Simulation summary

ωB97M-V/SMD//B3LYP-D4 predicts that the aqueous-phase reaction of H2O with Si(OH)3-SiH3 (Si cluster model) that breaks the Si-Si bond (extra explicit H2O: 6, medium: pure water, mechanism: associative) (remark: this method missed its lab check; the change with temperature is unreliable) has a ΔG‡ at 80 °C (maximum rise in G from the reactants or any prior minimum) of 101.0 kJ/mol, a log10 of the per-bond transition state theory rate in s⁻¹ at 80 °C in pure H2O of -2.1, a ΔG‡ at 160 °C (maximum rise in G from the reactants or any prior minimum) of 116.0 kJ/mol and a log10 of the per-bond transition state theory rate in s⁻¹ at 160 °C in pure H2O of -1.0. ωB97M-V/SMD//B3LYP-D4 gives acid-mediated (H3O⁺) hydrolytic rupture of the Ge–O bond in the oxidized-SiGe model compound Ge(OH)2F-OSiH3 in water (3 added explicit waters, c(etchant) = 1 mol/L, along the associative path) (remark: this method missed its lab check; the change with temperature is unreliable; probably too high, as the hydronium must stay beside the bond) a ΔG‡ at 80 °C (maximum rise in G from the reactants or any prior minimum) of 64.4 kJ/mol, a log10 of the Eyring rate constant per bond (s⁻¹) at 80 °C and 1 M etchant of 3.3, a ΔG‡ at 160 °C (maximum rise in G from the reactants or any prior minimum) of 81.6 kJ/mol and a log10 of the Eyring rate constant per bond (s⁻¹) at 160 °C and 1 M etchant of 3.1. ωB97M-V/SMD//B3LYP-D4 gives the cleavage of the Ge-Cl bond in Ge(OH)3-Cl by aqueous F⁻ (3 added explicit waters, c(etchant) = 1 mol/L, along the associative path) (remark: this method missed its lab check; the change with temperature is unreliable) a ΔG‡ at 80 °C (maximum rise in G from the reactants or any prior minimum) of 33.5 kJ/mol and a log10 of the Eyring rate constant per bond (s⁻¹) at 80 °C and 1 M etchant of 7.9. ωB97M-V/SMD//B3LYP-D4 gives H3PO4-assisted hydrolysis of the Si–N bond in the silicon nitride cluster model Si(NHSiH3)2(NH2)-NH2 in aqueous solution (3 added explicit waters, c(etchant) = 1 mol/L, along the associative path) (remark: this method missed its lab check; the change with temperature is unreliable; ωB97M-V's Si-N barriers are far below those from measured etch rates) a Gibbs free energy of activation ΔG‡ at 80 °C for the greatest climb from the reactants or any previously reached minimum (whether or not on the path) of 71.5 kJ/mol, a log10 of the Eyring rate constant per bond (s⁻¹) at 80 °C and 1 M etchant of 2.3, a Gibbs free energy of activation ΔG‡ at 160 °C for the greatest climb from the reactants or any previously reached minimum (whether or not on the path) of 70.6 kJ/mol and a log10 of the Eyring rate constant per bond (s⁻¹) at 160 °C and 1 M etchant of 4.4. ωB97M-V/SMD//B3LYP-D4 predicts that F⁻ attack on a Ti(OH)3-OTi(OH)3 cluster representing TiO2 with Ti–O bond rupture in aqueous medium (plus 3 explicit H2O, etchant conc. 1 M, route beginning with attachment of the incoming group to the metal) (remark: this method missed its lab check; the change with temperature is unreliable; the metal has fewer neighbors than in many solids, so may react far more easily than its film; the metal may hold too few waters; ωB97M-V's barriers on metals are below measured ones; forms with a further bridge, which can be much lower, were left out) has a ΔG‡ at 80 °C (maximum rise in G from the reactants or any prior minimum) of 44.3 kJ/mol and a log10 of the Eyring rate constant per bond (s⁻¹) at 80 °C and 1 M etchant of 6.3. ωB97M-V/SMD//B3LYP-D4 predicts that the GeHF2-GeH3 + HO2⁻ reaction (aqueous Ge-Ge oxidation, cluster model of Ge) (stepwise oxidation mechanism, 3 additional explicit waters, etchant concentration 1 mol/L) (remark: this method missed its lab check; the change with temperature is unreliable; probably too high, as this functional overestimates saddles with a long O-O bond; ωB97M-V's barriers for Ge and SiGe are far above those from measured etch rates) has a Gibbs free energy of activation ΔG‡ at 80 °C for the greatest climb from the reactants or any previously reached minimum (whether or not on the path) of 99.2 kJ/mol and a log10 of the Eyring rate constant per bond (s⁻¹) at 80 °C and 1 M etchant of -1.8. ωB97M-V/SMD//B3LYP-D4 predicts that Si-O bond breaking by OH⁻(aq) in SiO2 modeled as a Si(OH)3-OSi(OH)3 cluster (no further explicit waters, etchant at 1 mol/L, associative path) (remark: this method missed its lab check; the change with temperature is unreliable; with so few waters the separated reactants lie too high, so the etchant seems too reactive) has a ΔG‡ at 80 °C (maximum rise in G from the reactants or any prior minimum) of 39.2 kJ/mol and a log10 of the Eyring rate constant per bond (s⁻¹) at 80 °C and 1 M etchant of 7.1. ωB97M-V/SMD//B3LYP-D4 predicts that the aqueous cleavage of the Si-O bond of Si(OSiH3)2(CH3)-OSiH3 (a cluster model of a low-k organosilicate) by H2F3⁻ (3 further explicit waters, etchant at 1 mol/L, associative path) (remark: this method missed its lab check; the change with temperature is unreliable) has a ΔG‡ at 80 °C (maximum rise in G from the reactants or any prior minimum) of 77.8 kJ/mol and a log10 of the Eyring rate constant per bond (s⁻¹) at 80 °C and 1 M etchant of 1.4. ωB97M-V/SMD//B3LYP-D4 gives the aqueous cleavage of the Si-H bond of Si(OSiH3)(SiH3)2-H (a cluster model of silicon's native oxide) by water (extra explicit H2O: 3, medium: pure water, mechanism: associative) (remark: this method missed its lab check; the change with temperature is unreliable) a ΔG‡ at 80 °C (maximum rise in G from the reactants or any prior minimum) of 103.2 kJ/mol, a log10 of the per-bond transition state theory rate in s⁻¹ at 80 °C in pure H2O of -2.4, a ΔG‡ at 160 °C (maximum rise in G from the reactants or any prior minimum) of 117.3 kJ/mol and a log10 of the per-bond transition state theory rate in s⁻¹ at 160 °C in pure H2O of -1.2. ωB97M-V/SMD//B3LYP-D4 gives the aqueous oxidation of the Si-Si bond of SiH3-SiH3 (a cluster model of silicon) by HO2⁻ (stepwise oxidation mechanism, 3 additional explicit waters, etchant concentration 1 mol/L) (remark: this method missed its lab check; the change with temperature is unreliable) a ΔG‡ at 80 °C (maximum rise in G from the reactants or any prior minimum) of 58.9 kJ/mol and a log10 of the Eyring rate constant per bond (s⁻¹) at 80 °C and 1 M etchant of 4.1. ωB97M-V/SMD//B3LYP-D4 gives Sn-O bond breaking by OH⁻(aq) in SnO2 modeled as a Sn(OH)3-OSn(OH)3 cluster (hydrolysis reaction, 2 additional explicit waters, etchant concentration 1 mol/L) (remark: this method missed its lab check; the change with temperature is unreliable; the metal has fewer neighbors than in many solids, so may react far more easily than its film; the metal may hold too few waters; ωB97M-V's barriers on metals are below measured ones; forms with a further bridge, which can be much lower, were left out) a ΔG‡ at 80 °C (maximum rise in G from the reactants or any prior minimum) of 49.6 kJ/mol and a log10 of the Eyring rate constant per bond (s⁻¹) at 80 °C and 1 M etchant of 5.5. ωB97M-V/SMD//B3LYP-D4 predicts that the aqueous cleavage of the In-O bond of In(OH)2(H2O)-OZn(OH)(H2O)2 (a cluster model of an oxide of In, Ga, Zn or Sn, such as IGZO or ITO) by HF2⁻ (plus 3 explicit H2O, etchant conc. 1 M, route beginning with attachment of the incoming group to the metal) (remark: this method missed its lab check; the change with temperature is unreliable; the metal has fewer neighbors than in many solids, so may react far more easily than its film; the metal may hold too few waters; ωB97M-V's barriers on metals are below measured ones; forms with a further bridge, which can be much lower, were left out) has a ΔG‡ at 80 °C (maximum rise in G from the reactants or any prior minimum) of 35.8 kJ/mol and a log10 of the Eyring rate constant per bond (s⁻¹) at 80 °C and 1 M etchant of 7.6. ωB97M-V/SMD//B3LYP-D4 predicts that the cleavage of the Si–N bond of the silicon nitride cluster model Si(NH2)2F-NHSiH3 by H3PO4 in aqueous solution (2 added explicit waters, c(etchant) = 1 mol/L, along the associative path) (remark: this method missed its lab check; the change with temperature is unreliable; probably overstates the barrier, as another protonated group would leave first; ωB97M-V's Si-N barriers are far below those from measured etch rates) has a ΔG‡ at 80 °C (maximum rise in G from the reactants or any prior minimum) of 18.1 kJ/mol, a log10 of the Eyring rate constant per bond (s⁻¹) at 80 °C and 1 M etchant of 10.2, a ΔG‡ at 160 °C (maximum rise in G from the reactants or any prior minimum) of 30.5 kJ/mol and a log10 of the Eyring rate constant per bond (s⁻¹) at 160 °C and 1 M etchant of 9.3. ωB97M-V/SMD//B3LYP-D4 gives the aqueous-phase oxidation of Si(SiH3)2(OH)-SiH3 (a model cluster for silicon) by HO2⁻ at the Si-Si bond (stepwise oxidation mechanism, 4 additional explicit waters, etchant concentration 1 mol/L) (remark: this method missed its lab check; the change with temperature is unreliable) a ΔG‡ at 80 °C (maximum rise in G from the reactants or any prior minimum) of 36.0 kJ/mol and a log10 of the Eyring rate constant per bond (s⁻¹) at 80 °C and 1 M etchant of 7.5. ωB97M-V/SMD//B3LYP-D4 gives Zr-O bond breaking by HF2⁻(aq) in ZrO2 modeled as a Zr(OH)3-OZr(OH)3 cluster (plus 3 explicit H2O, etchant conc. 1 M, route beginning with attachment of the incoming group to the metal) (remark: this method missed its lab check; the change with temperature is unreliable; the metal has fewer neighbors than in many solids, so may react far more easily than its film; the metal may hold too few waters; ωB97M-V's barriers on metals are below measured ones; forms with a further bridge, which can be much lower, were left out) a ΔG‡ at 80 °C (maximum rise in G from the reactants or any prior minimum) of 51.5 kJ/mol and a log10 of the Eyring rate constant per bond (s⁻¹) at 80 °C and 1 M etchant of 5.3. ωB97M-V/SMD//B3LYP-D4 predicts that the wet-etch step in which HF in water breaks the Ge-O bond of Ge(OH)3-OSi(OH)3 (cluster model of the oxide formed on SiGe) (3 added explicit waters, c(etchant) = 1 mol/L, along the associative path) (remark: this method missed its lab check; the change with temperature is unreliable) has a ΔG‡ at 80 °C (maximum rise in G from the reactants or any prior minimum) of 42.2 kJ/mol and a log10 of the Eyring rate constant per bond (s⁻¹) at 80 °C and 1 M etchant of 6.6. ωB97M-V/SMD//B3LYP-D4 gives the aqueous cleavage of the Si-N bond of Si(NH2)2F-NHSiH3 (a cluster model of silicon nitride) by water (helped by acetic acid) (3 added explicit waters, c(etchant) = 1 mol/L, along the associative path) (remark: this method missed its lab check; the change with temperature is unreliable; probably overstates the barrier, as another protonated group would leave first; ωB97M-V's Si-N barriers are far below those from measured etch rates) a Gibbs free energy of activation ΔG‡ at 80 °C for the greatest climb from the reactants or any previously reached minimum (whether or not on the path) of 36.5 kJ/mol and a log10 of the Eyring rate constant per bond (s⁻¹) at 80 °C and 1 M etchant of 7.5. ωB97M-V/SMD//B3LYP-D4 gives the aqueous cleavage of the Ti-N bond of Ti(NH2)3-NHTi(NH2)3 (a cluster model of a nitrogen-rich nitride of Ti) by HO2⁻ (keeping its O-O bond) (microsolvated by 3 additional H2O, c(etchant) = 1 mol/L, direct path without an adduct) (remark: this method missed its lab check; the change with temperature is unreliable; the metal has fewer neighbors than in many solids, so may react far more easily than its film; the metal may hold too few waters; ωB97M-V's barriers on metals are below measured ones; forms with a further bridge, which can be much lower, were left out) a ΔG‡ at 80 °C (maximum rise in G from the reactants or any prior minimum) of 28.6 kJ/mol and a log10 of the Eyring rate constant per bond (s⁻¹) at 80 °C and 1 M etchant of 8.6. ωB97M-V/SMD//B3LYP-D4 gives H2SO4-assisted hydrolysis of the Si–O bond in Si(CH3)(OH)2-OSiH3 (a low-k organosilicate cluster model) in aqueous solution (associative reaction path, 1 M etchant as a preformed complex, 3 added explicit waters) (remark: this method missed its lab check; the change with temperature is unreliable) a ΔG‡ at 80 °C (maximum rise in G from the reactants or any prior minimum) of 86.8 kJ/mol, a log₁₀(k_TST/s⁻¹) per bond (80 °C, [preassociated etchant] = 1 M) of 0.0, a ΔG‡ at 160 °C (maximum rise in G from the reactants or any prior minimum) of 101.9 kJ/mol and a log₁₀(k_TST/s⁻¹) per bond (160 °C, [preassociated etchant] = 1 M) of 0.7. ωB97M-V/SMD//B3LYP-D4 predicts that Si-O bond breaking by HF2⁻(aq) in SiO2 modeled as a Si(OH)2F-OSiH3 cluster (3 added explicit waters, c(etchant) = 1 mol/L, along the associative path) (remark: this method missed its lab check; the change with temperature is unreliable) has a ΔG‡ at 80 °C (maximum rise in G from the reactants or any prior minimum) of 48.2 kJ/mol and a log10 of the Eyring rate constant per bond (s⁻¹) at 80 °C and 1 M etchant of 5.7. ωB97M-V/SMD//B3LYP-D4 gives the attack of HF2⁻ on Si(OH)3-OHf(OH)3 (a cluster representing hafnium silicate) that breaks the Si–O bond in water (3 added explicit waters, c(etchant) = 1 mol/L, along the associative path) (remark: this method missed its lab check; the change with temperature is unreliable; the metal has fewer neighbors than in many solids, so may react far more easily than its film; the metal may hold too few waters; forms with a further bridge, which can be much lower, were left out) a ΔG‡ at 80 °C (maximum rise in G from the reactants or any prior minimum) of 51.1 kJ/mol and a log10 of the Eyring rate constant per bond (s⁻¹) at 80 °C and 1 M etchant of 5.3. ωB97M-V/SMD//B3LYP-D4 gives the aqueous reaction of the OH⁻ anion with Zn(OH)(H2O)2-OGa(OH)2(H2O) (a model cluster for oxides of In, Ga, Zn or Sn, including IGZO and ITO) that breaks the Zn-O bond (hydrolysis reaction, 3 additional explicit waters, etchant concentration 1 mol/L) (remark: this method missed its lab check; the change with temperature is unreliable; the metal has fewer neighbors than in many solids, so may react far more easily than its film; the metal may hold too few waters; ωB97M-V's barriers on metals are below measured ones; forms with a further bridge, which can be much lower, were left out) a ΔG‡ at 80 °C (maximum rise in G from the reactants or any prior minimum) of 27.9 kJ/mol and a log10 of the Eyring rate constant per bond (s⁻¹) at 80 °C and 1 M etchant of 8.7. ωB97M-V/SMD//B3LYP-D4 predicts that the aqueous oxidation of the Si-H bond of SiH-H on an edge of a ten-atom cage cut from silicon and capped with H, as on a (100) face (a cluster model of silicon) by peracetic acid (3 further explicit waters, etchant at 1 mol/L, multistep oxidation) (remark: this method missed its lab check; the change with temperature is unreliable) has a ΔG‡ at 80 °C (maximum rise in G from the reactants or any prior minimum) of 145.4 kJ/mol and a log10 of the Eyring rate constant per bond (s⁻¹) at 80 °C and 1 M etchant of -8.6. ωB97M-V/SMD//B3LYP-D4 predicts that the reaction in which peracetic acid oxidizes the Si–Ge bond of the SiGe model cluster Si(GeH3)2F–GeH3 in water (stepwise oxidation mechanism, 3 additional explicit waters, etchant concentration 1 mol/L) (remark: this method missed its lab check; the change with temperature is unreliable; ωB97M-V's barriers for Ge and SiGe are far above those from measured etch rates) has a ΔG‡ at 80 °C (maximum rise in G from the reactants or any prior minimum) of 91.8 kJ/mol and a log10 of the Eyring rate constant per bond (s⁻¹) at 80 °C and 1 M etchant of -0.7. ωB97M-V/SMD//B3LYP-D4 predicts that the aqueous cleavage of the Ge-N bond of Ge(OH)3-NHGeH3 (a cluster model of germanium oxynitride) by HF (3 added explicit waters, c(etchant) = 1 mol/L, along the associative path) (remark: this method missed its lab check; the change with temperature is unreliable) has a ΔG‡ at 80 °C (maximum rise in G from the reactants or any prior minimum) of 41.5 kJ/mol and a log10 of the Eyring rate constant per bond (s⁻¹) at 80 °C and 1 M etchant of 6.7. ωB97M-V/SMD//B3LYP-D4 gives the aqueous cleavage of the Ti-O bond of Ti(OH)2F-OTi(OH)3 (a cluster model of TiO2) by H2O2 (keeping its O-O bond) (3 further explicit waters, etchant at 1 mol/L, a path on which the metal first binds the new group) (remark: this method missed its lab check; the change with temperature is unreliable; the metal has fewer neighbors than in many solids, so may react far more easily than its film; the metal may hold too few waters; ωB97M-V's barriers on metals are below measured ones; forms with a further bridge, which can be much lower, were left out) a ΔG‡ at 80 °C (maximum rise in G from the reactants or any prior minimum) of 42.8 kJ/mol and a log10 of the Eyring rate constant per bond (s⁻¹) at 80 °C and 1 M etchant of 6.5. ωB97M-V/SMD//B3LYP-D4 gives the aqueous cleavage of the Si-C bond of Si(OH)3-CH2OH (a cluster model of a low-k film, as made or after a plasma) by HF2⁻ (3 added explicit waters, c(etchant) = 1 mol/L, along the associative path) (remark: this method missed its lab check; the change with temperature is unreliable; B3LYP-D4 and ωB97M-V disagree, so the saddle may be misplaced) a ΔG‡ at 80 °C (maximum rise in G from the reactants or any prior minimum) of 143.5 kJ/mol and a log10 of the Eyring rate constant per bond (s⁻¹) at 80 °C and 1 M etchant of -8.4. ωB97M-V/SMD//B3LYP-D4 gives the aqueous cleavage of the Si-O bond of Si(OSiH3)2(CH3)-OSiH3 (a cluster model of a low-k organosilicate) by water (helped by NH4⁺) (3 added explicit waters, c(etchant) = 1 mol/L, along the associative path) (remark: this method missed its lab check; the change with temperature is unreliable) a ΔG‡ at 80 °C (maximum rise in G from the reactants or any prior minimum) of 133.6 kJ/mol and a log10 of the Eyring rate constant per bond (s⁻¹) at 80 °C and 1 M etchant of -6.9. ωB97M-V/SMD//B3LYP-D4 gives the splitting of the silicon model compound Si(SiH3)2(OH)-SiH3 at the Si-Si bond by the F⁻ anion in water (2 added explicit waters, c(etchant) = 1 mol/L, along the associative path) (remark: this method missed its lab check; the change with temperature is unreliable) a ΔG‡ at 80 °C (maximum rise in G from the reactants or any prior minimum) of 54.2 kJ/mol and a log10 of the Eyring rate constant per bond (s⁻¹) at 80 °C and 1 M etchant of 4.9. ωB97M-V/SMD//B3LYP-D4 gives the aqueous cleavage of the Si-Br bond of Si(SiH3)3-Br (a cluster model of silicon after a halogen's etch) by OH⁻ (3 further explicit waters, etchant at 1 mol/L, direct path with no adduct) (remark: this method missed its lab check; the change with temperature is unreliable; rough, as its top isn't a saddle) a ΔG‡ at 80 °C (maximum rise in G from the reactants or any prior minimum) of 48.8 kJ/mol and a log10 of the Eyring rate constant per bond (s⁻¹) at 80 °C and 1 M etchant of 5.7. ωB97M-V/SMD//B3LYP-D4 predicts that the aqueous cleavage of the Mo-O bond of MoO2(OH)-OMoO2OH (a cluster model of MoO3) by two HF (3 further explicit waters, etchant at 1 mol/L, its parts already together, a path on which the metal first binds the new group) (remark: this method missed its lab check; the change with temperature is unreliable; the metal has fewer neighbors than in many solids, so may react far more easily than its film; the metal may hold too few waters; ωB97M-V's barriers on metals are below measured ones; forms with a further bridge, which can be much lower, were left out) has a ΔG‡ at 80 °C (maximum rise in G from the reactants or any prior minimum) of 51.7 kJ/mol and a log₁₀(k_TST/s⁻¹) per bond (80 °C, [preassociated etchant] = 1 M) of 5.2. ωB97M-V/SMD//B3LYP-D4 predicts that the aqueous cleavage of the Ge-S bond of GeH2(OH)-SGeH3 (a cluster model of GeS2) by HBr (3 further explicit waters, etchant at 1 mol/L, its parts already together, direct path with no adduct) (remark: this method missed its lab check; the change with temperature is unreliable) has a ΔG‡ at 80 °C (maximum rise in G from the reactants or any prior minimum) of 82.5 kJ/mol and a log₁₀(k_TST/s⁻¹) per bond (80 °C, [preassociated etchant] = 1 M) of 0.7.